Boltzmann equation in r2SCAN+rVV10 run on LiAg3Si2O6 [Pca21, No. 29], temperature: 150 finished: r2SCAN BTE lattice thermal conductivity at 150 K, averaged over x, y and z = 1.55 W/m·K, lowest principal lattice thermal conductivity at 150 K from the phonon Boltzmann equation with r2SCAN force constants = 1.37 W/m·K, r2SCAN Boltzmann-transport lattice thermal conductivity anisotropy (highest/lowest direction) at 150 K = 1.28, average phonon linewidth-to-frequency ratio at 150 K from the Boltzmann transport equation with r2SCAN = 2.36 %, wave-like tunneling fraction of the lattice thermal conductivity at 150 K from the Boltzmann transport equation with r2SCAN = 21.63 %
DFT (r2SCAN) run on Ca2TiTa2N5 [R3m, No. 160] finished: optical transmission window width above the lowest-energy plasmon = 0.00 eV, hyperbolic bandwidth = 0.17 eV, C* value in CIELAB colour space = 34, L* = 68, redness (a*) = 7, CIELAB b* = 34
DFT (r2SCAN) run on LaBiO4 [C2/c, No. 15] finished: magnetic moment = 0.0 μB/atom
DFT (r2SCAN) run on ZnTiN2 [Pna21] finished: formation energy = -1.1 eV/atom
Boltzmann equation in r2SCAN+rVV10 run on CdZn2As2 [I41/acd, No. 142], temperature: 300 finished: average frequency-normalised phonon broadening at 300 K from r2SCAN including dispersion interactions = 9.4 %
hybrid DFT (HSE06) run on AcCoC2 [P41, No. 76] finished: calculated minimum direct energy gap = 0.89 eV
optB86b-vdW run on BiInS2 [P-3m1, No. 164] finished: formation energy = -0.4 eV/atom
hybrid DFT (HSE06) run on DyAgSe2 [I41md] (remark: without spin-orbit coupling) finished: valence-band Nv*K* at the HSE06 level = 6.9, mh* in the lightest direction (HSE06) = 0.29 m0, largest eigenvalue of the HSE06 hole effective mass tensor = 4.16 m0, minimum vertical separation between the two highest valence bands near the VBM (HSE06) = 0.00 eV, assured p-type complexity factor at the HSE06 level = 6.9, assured valence-band density of states effective mass at the HSE06 level = 1.51 m0